Computed values

Task: estimate the rev-vdW-DF2 result for Mo$_3$VS$_3$Se$_5$ (space group P3m1).
Answer: electronic DOS in a window of about ±0.4 eV centered on the Fermi energy 0.267 states/eV per atom, spin polarisation of the electronic states near the Fermi level -15.37 % and highest spin moment of any atom 0.643 μ_B

Task: estimate the DFT-r2SCAN result for V$_2$PdAuNi$_8$ (space group P$\bar{4}$m2).
Answer: electronic DOS in a window of about ±0.4 eV centered on the Fermi energy 0.959 states/eV per atom